Computed values

According to r2SCAN, Sr2Ir7In12 (space group P-6) has a minimum Ir–In interatomic distance of 2.68 Å, a minimum Sr–In interatomic distance of 3.38 Å and a minimum Sr–Ir interatomic distance of 3.41 Å. According to r2SCAN, LaFeBN (space group P4/nmm) has a minimum B–N interatomic distance of 1.45 Å, a minimum Fe–B interatomic distance of 2.26 Å and a minimum La–N interatomic distance of 2.59 Å. According to r2SCAN, Y3Ir5B2 (space group P4/mbm) has a minimum Ir–B interatomic distance of 2.23 Å, a minimum Y–B interatomic distance of 2.87 Å and a minimum Y–Ir interatomic distance of 2.90 Å. At the r2SCAN+rVV10 level, DyScSb (space group P4/nmm) shows a minimum Sc–Sb interatomic distance of 3.05 Å, a nearest-neighbour Sc–Sc distance of 3.05 Å and a minimum Dy–Sb interatomic distance of 3.12 Å. At the r2SCAN level, Au5In (space group R32) shows a nearest-neighbour Au–Au distance of 2.91 Å and a minimum Au–In interatomic distance of 2.93 Å. At the r2SCAN+rVV10 level, C12H8AgN2O4 (space group P2_1/c) shows a minimum C–H interatomic distance of 1.08 Å, a minimum C–O interatomic distance of 1.24 Å, a minimum C–N interatomic distance of 1.33 Å, a nearest-neighbour C–C distance of 1.39 Å and a minimum Ag–O interatomic distance of 2.17 Å. According to r2SCAN+rVV10, InHf4S8 (space group R-3m) has a minimum Hf–S interatomic distance of 2.54 Å and a minimum In–S interatomic distance of 3.03 Å. At the r2SCAN level, ZrTiGe (space group I4/mmm) shows a nearest-neighbour Ti–Ti distance of 2.72 Å, a minimum Ti–Ge interatomic distance of 2.73 Å and a minimum Zr–Ge interatomic distance of 2.81 Å. According to r2SCAN, InHfSbO6 (space group P-31c) has a minimum Sb–O interatomic distance of 1.99 Å, a minimum Hf–O interatomic distance of 2.08 Å and a minimum In–O interatomic distance of 2.21 Å. At the r2SCAN+rVV10 level, Tl4PuSe4 (space group C2/m) shows a minimum Pu–Se interatomic distance of 2.80 Å and a minimum Tl–Se interatomic distance of 2.99 Å. At the r2SCAN level, Ba2AuIn4Sn3 (space group P-4m2) shows a minimum In–Sn interatomic distance of 2.87 Å, a minimum Au–In interatomic distance of 2.89 Å and a minimum Ba–Au interatomic distance of 3.71 Å. According to r2SCAN, Ba2LaRhO6 (space group Fm-3m) has a minimum Rh–O interatomic distance of 1.95 Å, a minimum La–O interatomic distance of 2.33 Å and a minimum Ba–O interatomic distance of 3.03 Å. At the r2SCAN level, ZrRuRhSn (space group F-43m) shows a minimum Ru–Sn interatomic distance of 2.80 Å, a minimum Zr–Rh interatomic distance of 2.80 Å and a minimum Zr–Ru interatomic distance of 2.80 Å. At the r2SCAN level, FeIr4Al5 (space group P4/mmm) shows a minimum Fe–Al interatomic distance of 2.47 Å and a minimum Ir–Al interatomic distance of 2.56 Å. At the r2SCAN level, ScHf2NbCo8 (space group R3m) shows a nearest-neighbour Co–Co distance of 2.41 Å, a minimum Hf–Co interatomic distance of 2.80 Å, a minimum Nb–Co interatomic distance of 2.82 Å and a minimum Sc–Co interatomic distance of 2.84 Å. At the r2SCAN level, YScGa (space group Pnma) shows a minimum Sc–Ga interatomic distance of 2.83 Å and a minimum Y–Ga interatomic distance of 3.12 Å. According to r2SCAN, YPd4Ga6 (space group P-6m2) has a minimum Pd–Ga interatomic distance of 2.52 Å and a minimum Y–Ga interatomic distance of 3.19 Å. According to r2SCAN+U+rVV10, C10H22CoN4O16P4 (space group P-1) has a minimum H–O interatomic distance of 0.97 Å, a minimum N–H interatomic distance of 1.04 Å, a minimum H–C interatomic distance of 1.07 Å, a minimum N–C interatomic distance of 1.33 Å, a minimum C–O interatomic distance of 1.43 Å and a minimum P–O interatomic distance of 1.50 Å. According to r2SCAN, Mg2ZrPt (space group F-43m) has a nearest-neighbour Mg–Mg distance of 2.86 Å and a minimum Zr–Pt interatomic distance of 2.86 Å. At the r2SCAN+rVV10 level, CuRe2O8·4H2O (space group P-1) shows a minimum O–H interatomic distance of 0.98 Å, a minimum Re–O interatomic distance of 1.72 Å and a minimum Cu–O interatomic distance of 1.95 Å. According to r2SCAN, Ca3Rh (space group Pnma) has a minimum Ca–Rh interatomic distance of 2.80 Å. According to r2SCAN, La3Zn4Si2 (space group C2/m) has a minimum Zn–Si interatomic distance of 2.49 Å and a minimum La–Zn interatomic distance of 3.15 Å. At the r2SCAN level, DyTm5N6 (space group C2/m) shows a minimum Tm–N interatomic distance of 2.38 Å and a minimum Dy–N interatomic distance of 2.42 Å. According to r2SCAN, Nd2Co12P7 (space group P-6) has a minimum Co–P interatomic distance of 2.11 Å and a minimum Nd–P interatomic distance of 2.87 Å.